Calculations on defect complex of an oxygen vacancy and an added chlorine atom near the a-SiO₂/a-InGaZnO₄ heterointerface (model 2) (1.7 Å into the a-SiO₂ from interface 1) with HSE06 (remark: one site in one model; a nearby site is lower; a lower state of another sort isn't counted; not checked against measurements) yield a Cl binding energy with EF at the conduction band edge of a-InGaZnO₄ (free-atom reference, positive = bound) of 3.93 eV.